Computed values

Crystal & Case & Theory & Remark & Result \\
\hline
germanium-doped GaP (F-43m) with a dopant concentration of 7.7×10²⁰ atoms/cm³ (3.12% of the gallium replaced) & periodically doped with neutral impurities, r2SCAN cell parameters from before doping, excluding SOC & LAK on r2SCAN geometries & not checked against measurements; its carriers are neither clearly free nor bound; the conduction band edge is ill-defined & shift on doping of the lowest level into which the conduction band edge splits (majority spin) -0.226 eV; spectral weight of the lowest level into which the conduction band edge splits (majority spin) 34 %; shift on doping of the second-lowest level into which the conduction band edge splits (majority spin) -0.002 eV; spectral weight of the second-lowest level into which the conduction band edge splits (majority spin) 56 %; shift on doping of the third-lowest level into which the conduction band edge splits (majority spin) 0.212 eV; spectral weight of the third-lowest level into which the conduction band edge splits (majority spin) 9 % \\
zirconium-doped c-SrTiO$_{3}$ (Pm-3m) (Zr on 6.25% of Ti sites, 1.0×10²¹ Zr atoms per cm³) & periodically doped with neutral impurities, r2SCAN cell parameters from before doping, excluding SOC & TASK on r2SCAN geometries & not checked against measurements; forms that distort the whole host were lower & shift on doping of the lowest level into which the conduction band edge splits 0.045 eV; spectral weight of the lowest level into which the conduction band edge splits 84 %; shift on doping of the second-lowest level into which the conduction band edge splits 0.251 eV; spectral weight of the second-lowest level into which the conduction band edge splits 14 % \\
Be-doped 4H-SiC (P6₃mc, 3.0×10²¹ cm⁻³, 6.25% of C sites substituted) & neutral dopants periodically arranged on quasi-cubic sites (4 Si neighbors, symmetry 3m), undoped lattice constants from r2SCAN, SOC omitted & TASK on r2SCAN geometries & not checked against measurements; another form is close in energy, and other methods may prefer it; the conduction band edge is ill-defined & shift on doping of the lowest level into which the conduction band edge splits (minority spin) -0.012 eV; spectral weight of the lowest level into which the conduction band edge splits (minority spin) 49 %; shift on doping of the second-lowest level into which the conduction band edge splits (minority spin) 0.428 eV; spectral weight of the second-lowest level into which the conduction band edge splits (minority spin) 26 %; shift on doping of the third-lowest level into which the conduction band edge splits (minority spin) 0.584 eV; spectral weight of the third-lowest level into which the conduction band edge splits (minority spin) 17 % \\
phosphorus-doped GaSb (F-43m) with a dopant concentration of 5.5×10²⁰ atoms/cm³ (3.12% of the antimony replaced) & neutral dopants in a periodic supercell, lattice constants fixed at the undoped r2SCAN+rVV10 values, without SOC & TASK on r2SCAN geometries & not checked against measurements & shift on doping of the lowest level into which the conduction band edge splits -0.142 eV; spectral weight of the lowest level into which the conduction band edge splits 78 %; shift on doping of the second-lowest level into which the conduction band edge splits 0.175 eV; spectral weight of the second-lowest level into which the conduction band edge splits 20 % \\
germanium-doped InSb (F-43m) with a dopant concentration of 4.5×10²⁰ atoms/cm³ (3.12% of the indium replaced) & neutral dopants in a periodic supercell, lattice constants fixed at the undoped r2SCAN+rVV10 values, without SOC & TASK on r2SCAN geometries & not checked against measurements & shift on doping of the lowest level into which the conduction band edge splits -0.257 eV; spectral weight of the lowest level into which the conduction band edge splits 79 %; shift on doping of the second-lowest level into which the conduction band edge splits 0.446 eV; spectral weight of the second-lowest level into which the conduction band edge splits 18 % \\
2H-MoSe2 (P63/mmc) with I on 6.25% of the Se sites (2.0×10²¹ cm⁻³) & bulk layered crystal, periodic array of neutral dopants, at the undoped r2SCAN+rVV10 lattice, no spin-orbit coupling & TASK on r2SCAN+rVV10 geometries & not checked against measurements & shift on doping of the lowest level into which the conduction band edge splits (majority spin) -0.544 eV; spectral weight of the lowest level into which the conduction band edge splits (majority spin) 23 %; shift on doping of the second-lowest level into which the conduction band edge splits (majority spin) -0.165 eV; spectral weight of the second-lowest level into which the conduction band edge splits (majority spin) 49 %; shift on doping of the third-lowest level into which the conduction band edge splits (majority spin) 0.094 eV; spectral weight of the third-lowest level into which the conduction band edge splits (majority spin) 8 % \\
2H-MoS2 (P63/mmc) with Re on 2% of the Mo sites (3.7×10²⁰ cm⁻³) & bulk layered crystal, periodic array of neutral dopants, at the undoped r2SCAN+rVV10 lattice, no spin-orbit coupling & TASK on r2SCAN+rVV10 geometries & not checked against measurements; its carriers are neither clearly free nor bound; the conduction band edge is ill-defined & shift on doping of the lowest level into which the conduction band edge splits (majority spin) -0.088 eV; spectral weight of the lowest level into which the conduction band edge splits (majority spin) 13 %; shift on doping of the second-lowest level into which the conduction band edge splits (majority spin) -0.036 eV; spectral weight of the second-lowest level into which the conduction band edge splits (majority spin) 74 % \\
ZnO:As (P63mc, [As] = 2.6×10²¹ cm⁻³, 6.25% of Zn sites) & periodic array of neutral dopants, undoped r2SCAN lattice, site symmetry m, no SOC & LAK on r2SCAN geometries & not checked against measurements & shift on doping of the lowest level into which the conduction band edge splits -2.041 eV; spectral weight of the lowest level into which the conduction band edge splits 7 %; shift on doping of the second-lowest level into which the conduction band edge splits 0.475 eV; spectral weight of the second-lowest level into which the conduction band edge splits 77 % \\